Calculated properties

| Compound | Space group | Case | Theory | Remark | Result |
|---|---|---|---|---|---|
| Hf3IrAl3Si2 | P-62m | - | DFT (PBEsol) | without LO-TO splitting | top optical phonon 411 cm-1 |
| Na2Mg2PAs | P4mm | - | DFT (LDA) | - | mean electron mass 0.14 m_e |
| Ga7AlS8 | P3m1 | +1% uniaxial strain along [11-20] | r²SCAN+D3(BJ) | without LO-TO splitting | top optical phonon 463 cm-1 |
| In3Al2P4N | R3m | - | GFN1-xTB (tight binding) | - | bulk modulus 66 GPa |